First-principles data

Calculations on the reaction BH2N(C(CH3)(NCH3))(CH3)* → Me-amd* + BH2* on Ru(10-11) (Me-amd: N,N'-dimethylacetamidinate) with harmonic transition-state theory on r2SCAN+rVV10//rev-vdW-DF2 (remark: the same calculation in rev-vdW-DF2 missed its lab check on barriers) yield a base-10 logarithm of the forward reaction rate constant in s⁻¹ at 200 °C of 1.9, a base-10 logarithm of the forward reaction rate constant in s⁻¹ at 300 °C of 4.0, a base-10 logarithm of the forward reaction rate constant in s⁻¹ at 400 °C of 5.4, a 300 °C reverse rate constant per site at unit coverages, log10(k/s⁻¹) of 1.6 and a log10 of the reaction probability per gas-surface collision at 300 °C of 0.0. With harmonic transition-state theory on optB88-vdW//rev-vdW-DF2, we obtain for the reaction CCHCHCHCCH2CH2CO* → CCHCHCHCCHCH2CO* + H* on Rh(111) (remark: the same calculation in rev-vdW-DF2 missed its lab check on barriers) a base-10 logarithm of the forward reaction rate constant in s⁻¹ at 200 °C of 6.3, a base-10 logarithm of the forward reaction rate constant in s⁻¹ at 300 °C of 7.5, a base-10 logarithm of the forward reaction rate constant in s⁻¹ at 400 °C of 8.4 and a 300 °C reverse rate constant per site at unit coverages, log10(k/s⁻¹) of 6.2. With harmonic transition-state theory on r2SCAN+rVV10//rev-vdW-DF2, we obtain for surface decomposition of SiH₂CH₃* to SiHCH₃* + H* on the Si termination of Mo₅Si₃(110) (remark: the same calculation in rev-vdW-DF2 missed its lab check on barriers; the barrier may be too low, as DFT didn't follow the whole path) a base-10 logarithm of the forward reaction rate constant in s⁻¹ at 200 °C of 6.9, a base-10 logarithm of the forward reaction rate constant in s⁻¹ at 300 °C of 8.0, a base-10 logarithm of the forward reaction rate constant in s⁻¹ at 400 °C of 8.7 and a 300 °C reverse rate constant per site at unit coverages, log10(k/s⁻¹) of 6.7. With harmonic transition-state theory on optB88-vdW//rev-vdW-DF2, we obtain for the surface reaction SiF₃CH₃(ad) → CH₃(ad) + SiF₃(ad) on Si-terminated MoSi₂(10-11) (hexagonal phase) (remark: the same calculation in rev-vdW-DF2 missed its lab check on barriers) a base-10 logarithm of the forward reaction rate constant in s⁻¹ at 200 °C of -9.3, a base-10 logarithm of the forward reaction rate constant in s⁻¹ at 300 °C of -5.7, a base-10 logarithm of the forward reaction rate constant in s⁻¹ at 400 °C of -3.1, a 300 °C reverse rate constant per site at unit coverages, log10(k/s⁻¹) of -6.5 and a log10 of the reaction probability per gas-surface collision at 300 °C of -18.0. With harmonic transition-state theory on RPBE//rev-vdW-DF2, we obtain for the loss of CH₂CHCH* from Pt(CH₂CHCH)* to leave Pt* on the Si-terminated (011) facet of PtSi (axes chosen so that b < a < c) a base-10 logarithm of the forward reaction rate constant in s⁻¹ at 200 °C of 11.4, a base-10 logarithm of the forward reaction rate constant in s⁻¹ at 300 °C of 11.7, a base-10 logarithm of the forward reaction rate constant in s⁻¹ at 400 °C of 11.9 and a 300 °C reverse rate constant per site at unit coverages, log10(k/s⁻¹) of 10.5. Calculations on the reaction Mo((CH3)3CN)2(CH3)Cl* + H* → Mo((CH3)3CN)2Cl* + CH4* on Mo(110) with harmonic transition-state theory on r2SCAN+rVV10//rev-vdW-DF2 (remark: the same calculation in rev-vdW-DF2 missed its lab check on barriers; a ligand is bound by another atom than usual; further bonds break past the saddle) yield a log₁₀(k_1/s⁻¹), forward step, per site with θ = 1 for each adsorbed reactant, T = 200 °C of -0.8, a log₁₀(k_1/s⁻¹), forward step, per site with θ = 1 for each adsorbed reactant, T = 300 °C of 1.6 and a log₁₀(k_1/s⁻¹), forward step, per site with θ = 1 for each adsorbed reactant, T = 400 °C of 3.3. Calculations on the loss of Br from Al(CH₃CH(CH₂)CH₃)Br* to form Al(CH₃CH(CH₂)CH₃)* and Br* on the mixed Al/Sc termination of Al₃Sc(111) with harmonic transition-state theory on r2SCAN+rVV10//rev-vdW-DF2 (remark: the same calculation in rev-vdW-DF2 missed its lab check on barriers) yield a base-10 logarithm of the forward reaction rate constant in s⁻¹ at 200 °C of 11.5, a base-10 logarithm of the forward reaction rate constant in s⁻¹ at 300 °C of 11.7, a base-10 logarithm of the forward reaction rate constant in s⁻¹ at 400 °C of 11.8 and a 300 °C reverse rate constant per site at unit coverages, log10(k/s⁻¹) of 10.9. With harmonic transition-state theory on r2SCAN+rVV10//rev-vdW-DF2, we obtain for the surface reaction BHF_ads → BF_ads + H_ads on single-crystal Ir(111) (remark: the same calculation in rev-vdW-DF2 missed its lab check on barriers; the saddle is mainly another motion than the bond's breaking) a base-10 logarithm of the forward reaction rate constant in s⁻¹ at 200 °C of 11.7, a base-10 logarithm of the forward reaction rate constant in s⁻¹ at 300 °C of 11.8, a base-10 logarithm of the forward reaction rate constant in s⁻¹ at 400 °C of 11.9 and a 300 °C reverse rate constant per site at unit coverages, log10(k/s⁻¹) of -1.7. Calculations on the dissociation of adsorbed SiBrI into adsorbed SiBr and adsorbed I on the Si-terminated (021) surface of C49-TiSi₂ (indexed with a < c < b) with harmonic transition-state theory on RPBE//rev-vdW-DF2 (remark: the saddle has no imaginary mode on a rigid slab) yield a base-10 logarithm of the forward reaction rate constant in s⁻¹ at 200 °C of 12.0, a base-10 logarithm of the forward reaction rate constant in s⁻¹ at 300 °C of 12.0, a base-10 logarithm of the forward reaction rate constant in s⁻¹ at 400 °C of 12.1 and a 300 °C reverse rate constant per site at unit coverages, log10(k/s⁻¹) of 3.6. Calculations on the surface reaction SiClI₃_ads → SiClI₂_ads + I_ads on CoSi(100), Co/Si termination with harmonic transition-state theory on rev-vdW-DF2 (remark: this method missed its lab check on barriers; an adsorbate has partly split) yield a base-10 logarithm of the forward reaction rate constant in s⁻¹ at 200 °C of 11.9, a base-10 logarithm of the forward reaction rate constant in s⁻¹ at 300 °C of 11.9 and a base-10 logarithm of the forward reaction rate constant in s⁻¹ at 400 °C of 12.0. With harmonic transition-state theory on rev-vdW-DF2, we obtain for bond cleavage in MoO(NH)* yielding MoON* and H* on the Mo/N-terminated (001) facet of β-phase Mo₂N (remark: this method missed its lab check on barriers) a base-10 logarithm of the forward reaction rate constant in s⁻¹ at 200 °C of -2.4, a base-10 logarithm of the forward reaction rate constant in s⁻¹ at 300 °C of 0.3, a base-10 logarithm of the forward reaction rate constant in s⁻¹ at 400 °C of 2.2 and a 300 °C reverse rate constant per site at unit coverages, log10(k/s⁻¹) of 3.9. Calculations on the reaction HCl* + O* → OH* + Cl* on Si-terminated NiSi₂(111) with harmonic transition-state theory on rev-vdW-DF2 (remark: this method missed its lab check on barriers; the path may rise further; only an estimate, as no saddle converged) yield a log₁₀(k_1/s⁻¹), forward step, per site with θ = 1 for each adsorbed reactant, T = 200 °C of 11.8, a log₁₀(k_1/s⁻¹), forward step, per site with θ = 1 for each adsorbed reactant, T = 300 °C of 11.9, a log₁₀(k_1/s⁻¹), forward step, per site with θ = 1 for each adsorbed reactant, T = 400 °C of 11.9 and a 300 °C reverse rate constant per site at unit coverages, log10(k/s⁻¹) of -5.1. With harmonic transition-state theory on optB88-vdW//rev-vdW-DF2, we obtain for the reaction MoI2* + H* → MoI* + HI* on Si-terminated Mo3Si(110) (remark: the same calculation in rev-vdW-DF2 missed its lab check on barriers; probably too high; only an estimate, as no saddle converged) a log₁₀(k_1/s⁻¹), forward step, per site with θ = 1 for each adsorbed reactant, T = 200 °C of -2.7, a log₁₀(k_1/s⁻¹), forward step, per site with θ = 1 for each adsorbed reactant, T = 300 °C of 0.5, a log₁₀(k_1/s⁻¹), forward step, per site with θ = 1 for each adsorbed reactant, T = 400 °C of 2.7 and a 300 °C reverse rate constant per site at unit coverages, log10(k/s⁻¹) of 11.5. With harmonic transition-state theory on RPBE//rev-vdW-DF2, we obtain for the surface reaction Al(CH₃CH(CH₂)CH₃)3Br(ads) + TiBr₃(ads) → Al(CH₃CH(CH₂)CH₃)2Br(ads) + Ti(CH₃CH(CH₂)CH₃)Br₃(ads) on Al₃Ti(110) with Al termination (remark: the program warned about an electronic state) a log₁₀(k_1/s⁻¹), forward step, per site with θ = 1 for each adsorbed reactant, T = 200 °C of 2.0, a log₁₀(k_1/s⁻¹), forward step, per site with θ = 1 for each adsorbed reactant, T = 300 °C of 3.7 and a log₁₀(k_1/s⁻¹), forward step, per site with θ = 1 for each adsorbed reactant, T = 400 °C of 4.9. With harmonic transition-state theory on rev-vdW-DF2, we obtain for the surface reaction Al(iPr-amd)(C₂H₅)(ads) → Al(C₂H₅)(ads) + iPr-amd(ads) on CoAl(110) (Al/Co termination) (iPr-amd: N,N'-diisopropylacetamidinate) (remark: this method missed its lab check on barriers) a base-10 logarithm of the forward reaction rate constant in s⁻¹ at 200 °C of 6.8, a base-10 logarithm of the forward reaction rate constant in s⁻¹ at 300 °C of 7.5, a base-10 logarithm of the forward reaction rate constant in s⁻¹ at 400 °C of 8.0 and a 300 °C reverse rate constant per site at unit coverages, log10(k/s⁻¹) of 7.3. Calculations on the surface reaction CH₃N(CH)CH₂CH(CH₃)O_ads → CH₃N(C)CH₂CH(CH₃)O_ads + H_ads on single-crystal Ni(111) with harmonic transition-state theory on r2SCAN+rVV10//rev-vdW-DF2 (remark: the same calculation in rev-vdW-DF2 missed its lab check on barriers) yield a base-10 logarithm of the forward reaction rate constant in s⁻¹ at 200 °C of 12.6, a base-10 logarithm of the forward reaction rate constant in s⁻¹ at 300 °C of 12.7, a base-10 logarithm of the forward reaction rate constant in s⁻¹ at 400 °C of 12.7 and a 300 °C reverse rate constant per site at unit coverages, log10(k/s⁻¹) of 5.9.